First-principles data

When the etch step (*O)3SiH + HCl(g) → (*O)2SiHCl + *OH (HCl breaking the Si-O back bond) on α-cristobalite SiO2(101) with 4.9 single silanols per nm² (1.63 nm² cell) is calculated with transition-state theory on HSE06-D3(BJ)//r2SCAN+rVV10 with a ωB97M-V cluster correction (remark: r2SCAN+rVV10 missed its lab check on barriers), the log10 of the rate of crossing the barrier in s⁻¹ (from the gas at 1 Torr, per free site, 25 °C) is -17.3, the log10 of the rate of crossing the barrier in s⁻¹ (from the gas at 1 Torr, per free site, 250 °C) is -8.9, the log10 of the rate of crossing the barrier in s⁻¹ (from the gas at 1 Torr, per free site, 600 °C) is -4.3, the log10 of the rate constant of crossing the barrier in s⁻¹ (from the adsorbed state, 25 °C) is -15.0, the log10 of the rate constant of crossing the barrier in s⁻¹ (from the adsorbed state, 250 °C) is -3.4 and the log10 of the rate constant of crossing the barrier in s⁻¹ (from the adsorbed state, 600 °C) is 2.8.

When the reaction Al(CH3)3(g) + NH2* → NH(Al(CH3)2)* + CH4(g) (exchange with a surface group; the two bonds swap partners) at a surface Ga atom on otherwise H-terminated GaN(0001) (H on three top atoms in four, a neighbouring Ga bears H, 1.05 nm² cell) is calculated with transition-state theory on HSE06-D3(BJ)//r2SCAN+rVV10 (remark: not checked against measurements; other bonds change too; the surface rearranged as it relaxed), the log10 of the rate of crossing the barrier in s⁻¹ (from the gas at 1 Torr, per free site, 700 °C) is 2.5, the log10 of the rate of crossing the barrier in s⁻¹ (from the gas at 1 Torr, per free site, 900 °C) is 2.0 and the log10 of the rate of crossing the barrier in s⁻¹ (from the gas at 1 Torr, per free site, 1100 °C) is 1.7.

When the reaction SiHCl3(g) → SiHCl2* + Cl* (dissociative adsorption) at the two atoms of one dimer (bare Si and bare Si) on otherwise H-terminated Si0.5Ge0.5(001)-(2×1) (2.46 nm² cell) is calculated with transition-state theory on ωB97M-V//r2SCAN+rVV10 (remark: r2SCAN+rVV10 missed its lab check on barriers; one random arrangement of the alloy), the log10 of the rate of crossing the barrier in s⁻¹ (from the gas at 1 Torr, per free site, 400 °C) is 2.5, the log10 of the rate of crossing the barrier in s⁻¹ (from the gas at 1 Torr, per free site, 600 °C) is 2.3, the log10 of the rate of crossing the barrier in s⁻¹ (from the gas at 1 Torr, per free site, 800 °C) is 2.2, the log10 of the rate of crossing the barrier in s⁻¹ (from the gas at 1 Torr, per free site, 1000 °C) is 2.1, the log10 of the rate constant of crossing the barrier in s⁻¹ (from the adsorbed state, 400 °C) is 9.9 and the log10 of the rate constant of crossing the barrier in s⁻¹ (from the adsorbed state, 600 °C) is 10.3.

When the reaction SiH4(g) + Cl* → H* + SiH3Cl(g) (exchange with a surface group; the two bonds swap partners) at a surface Si atom on Cl-covered Si(001)-2×1, with one C atom just under the site (2.36 nm² cell) is calculated with transition-state theory on RPBE//r2SCAN+rVV10 (remark: not checked against measurements), the log10 of the rate of crossing the barrier in s⁻¹ (from the gas at 1 Torr, per free site, 400 °C) is -13.9, the log10 of the rate of crossing the barrier in s⁻¹ (from the gas at 1 Torr, per free site, 600 °C) is -10.1, the log10 of the rate of crossing the barrier in s⁻¹ (from the gas at 1 Torr, per free site, 800 °C) is -7.7 and the log10 of the rate of crossing the barrier in s⁻¹ (from the gas at 1 Torr, per free site, 1000 °C) is -6.0.

When the reaction PH3(g) → PH2* + H* (dissociative adsorption) at the two atoms of one dimer (bare Si and bare Si) on clean Si(001)-(2×1) under −3.0% biaxial strain (2.22 nm² cell) is calculated with transition-state theory on rev-vdW-DF2//r2SCAN+rVV10 (remark: r2SCAN+rVV10 missed its lab check on barriers), the log10 of the rate of crossing the barrier in s⁻¹ (from the gas at 1 Torr, per free site, 400 °C) is 4.8, the log10 of the rate of crossing the barrier in s⁻¹ (from the gas at 1 Torr, per free site, 600 °C) is 4.3, the log10 of the rate of crossing the barrier in s⁻¹ (from the gas at 1 Torr, per free site, 800 °C) is 4.0, the log10 of the rate of crossing the barrier in s⁻¹ (from the gas at 1 Torr, per free site, 1000 °C) is 3.8, the log10 of the rate constant of crossing the barrier in s⁻¹ (from the adsorbed state, 400 °C) is 7.5 and the log10 of the rate constant of crossing the barrier in s⁻¹ (from the adsorbed state, 600 °C) is 8.7.

We ran transition-state theory on r2SCAN+rVV10 on the reaction O-H* + SiHCl3 → O-SiHCl2* + HCl (first ligand exchange) on hydroxylated α-Al2O3(0001), with 15.3 bridging OH per nm² (1.37 nm² cell) (remark: this method missed its lab check on barriers) and found that its log10 of the rate of crossing the barrier in s⁻¹ (from the gas at 1 Torr, per free site, 100 °C) is -1.1, its log10 of the rate of crossing the barrier in s⁻¹ (from the gas at 1 Torr, per free site, 200 °C) is -0.7, its log10 of the rate of crossing the barrier in s⁻¹ (from the gas at 1 Torr, per free site, 300 °C) is -0.5, its log10 of the rate of crossing the barrier in s⁻¹ (from the gas at 1 Torr, per free site, 400 °C) is -0.2, its log10 of the rate constant of crossing the barrier in s⁻¹ (from the adsorbed state, 100 °C) is 4.7 and its log10 of the rate constant of crossing the barrier in s⁻¹ (from the adsorbed state, 200 °C) is 6.2.

We ran transition-state theory on RPBE//r2SCAN+rVV10 on the reaction SiHCl3(g) → SiHCl2* + Cl* (dissociative adsorption; SiHCl2 goes to the Ge adatom and Cl to the Ge rest atom) at an adatom and the nearest rest atom (bare Ge and bare Ge) on clean germanium (111) surface with a 2×2 array of adatoms (1.66 nm² cell) (remark: r2SCAN+rVV10 missed its lab check on barriers) and found that its log10 of the rate of crossing the barrier in s⁻¹ (from the gas at 1 Torr, per free site, 300 °C) is -11.3, its log10 of the rate of crossing the barrier in s⁻¹ (from the gas at 1 Torr, per free site, 400 °C) is -9.4 and its log10 of the rate of crossing the barrier in s⁻¹ (from the gas at 1 Torr, per free site, 500 °C) is -7.9.

We ran transition-state theory on HSE06-D3(BJ)//r2SCAN+rVV10 with a ωB97M-V cluster correction on the etch step (*N)2(*NH)SiF + CH3F(g) → (*N)2SiF2 + *NH(CH3) (CH3F breaking the Si-N back bond (to *NH)) on β-Si3N4(0001) with 6.0 F and 6.0 NH per nm² (1.50 nm² cell) (remark: r2SCAN+rVV10 missed its lab check on barriers; a lower path may exist) and found that its log10 of the rate of crossing the barrier in s⁻¹ (from the gas at 1 Torr, per free site, 25 °C) is -60.9, its log10 of the rate of crossing the barrier in s⁻¹ (from the gas at 1 Torr, per free site, 250 °C) is -34.2, its log10 of the rate of crossing the barrier in s⁻¹ (from the gas at 1 Torr, per free site, 600 °C) is -19.8, its log10 of the rate constant of crossing the barrier in s⁻¹ (from the adsorbed state, 25 °C) is -55.7, its log10 of the rate constant of crossing the barrier in s⁻¹ (from the adsorbed state, 250 °C) is -27.2 and its log10 of the rate constant of crossing the barrier in s⁻¹ (from the adsorbed state, 600 °C) is -11.9.

We ran transition-state theory on rev-vdW-DF2//r2SCAN+rVV10 on the reaction H2S(g) → SH* + H* (dissociative adsorption) at the two atoms of one dimer (bare As and bare As) on clean (001) surface of GaAs in the c(4×4)β structure (the dimer is the middle one of its block, 1.28 nm² cell) (remark: r2SCAN+rVV10 missed its lab check on barriers) and found that its log10 of the rate of crossing the barrier in s⁻¹ (from the gas at 1 Torr, per free site, 400 °C) is -5.2, its log10 of the rate of crossing the barrier in s⁻¹ (from the gas at 1 Torr, per free site, 550 °C) is -3.7 and its log10 of the rate of crossing the barrier in s⁻¹ (from the gas at 1 Torr, per free site, 700 °C) is -2.6.

When the etch step *HfCl3 + HCl(g) → *HfCl3-Cl + H (on 1 O) (HCl splitting its H-Cl bond) on chlorinated monoclinic HfO2(-111), with 2.3 terminal Cl and 6.9 bridging Cl per nm² (1.31 nm² cell) is calculated with transition-state theory on r2SCAN+rVV10 (remark: not checked against measurements; includes the strain of a crowded layer), the log10 of the rate of crossing the barrier in s⁻¹ (from the gas at 1 Torr, per free site, 25 °C) is -17.6, the log10 of the rate of crossing the barrier in s⁻¹ (from the gas at 1 Torr, per free site, 250 °C) is -9.1, the log10 of the rate of crossing the barrier in s⁻¹ (from the gas at 1 Torr, per free site, 600 °C) is -4.5, the log10 of the rate constant of crossing the barrier in s⁻¹ (from the adsorbed state, 25 °C) is -12.5, the log10 of the rate constant of crossing the barrier in s⁻¹ (from the adsorbed state, 250 °C) is -2.3 and the log10 of the rate constant of crossing the barrier in s⁻¹ (from the adsorbed state, 600 °C) is 3.1.

We ran transition-state theory on RPBE//r2SCAN+rVV10 on the etch step NF3(g) → 3 F (each on 3 Ti) + N (on 3 Ti) (NF3 breaking its N-F bond) on clean (0001) surface of titanium (1.19 nm² cell) (remark: not checked against measurements; its electronic state is in doubt; r2SCAN+rVV10's magnetism here may be an artefact) and found that its log10 of the rate of crossing the barrier in s⁻¹ (from the gas at 1 Torr, per free site, 600 °C) is 2.1.

We ran transition-state theory on rev-vdW-DF2//r2SCAN+rVV10 on the ligand transfer F* + SiHCl(CH3)2 → Cl* + SiHF(CH3)2, which hands Cl to a top Al atom (originally bonded to 5 F) on amorphous AlF3 (1.39 nm² cell) (remark: r2SCAN+rVV10 missed its lab check on barriers; a higher saddle may lie on the way; one site of one small amorphous model; the barrier may be largely the molecule's release from another site) and found that its log10 of the rate of crossing the barrier in s⁻¹ (from the gas at 1 Torr, per free site, 150 °C) is -3.9, its log10 of the rate of crossing the barrier in s⁻¹ (from the gas at 1 Torr, per free site, 250 °C) is -3.1, its log10 of the rate of crossing the barrier in s⁻¹ (from the gas at 1 Torr, per free site, 350 °C) is -2.5, its log10 of the rate constant of crossing the barrier in s⁻¹ (from the adsorbed state, 150 °C) is -2.7, its log10 of the rate constant of crossing the barrier in s⁻¹ (from the adsorbed state, 250 °C) is 0.1 and its log10 of the rate constant of crossing the barrier in s⁻¹ (from the adsorbed state, 350 °C) is 2.1.

We ran transition-state theory on HSE06-D3(BJ)//r2SCAN+rVV10 on the reaction GeH4(g) → GeH3* + H* (dissociative adsorption) at the two atoms of one dimer (bare Si and bare Si) on clean Si(001)-(2×1) surface with one Sn substituted just below the reaction site (2.36 nm² cell) (remark: r2SCAN+rVV10 missed its lab check on barriers) and found that its log10 of the rate of crossing the barrier in s⁻¹ (from the gas at 1 Torr, per free site, 400 °C) is 3.8, its log10 of the rate of crossing the barrier in s⁻¹ (from the gas at 1 Torr, per free site, 600 °C) is 3.7, its log10 of the rate of crossing the barrier in s⁻¹ (from the gas at 1 Torr, per free site, 800 °C) is 3.6, its log10 of the rate of crossing the barrier in s⁻¹ (from the gas at 1 Torr, per free site, 1000 °C) is 3.6, its log10 of the rate constant of crossing the barrier in s⁻¹ (from the adsorbed state, 400 °C) is 10.1 and its log10 of the rate constant of crossing the barrier in s⁻¹ (from the adsorbed state, 600 °C) is 10.6.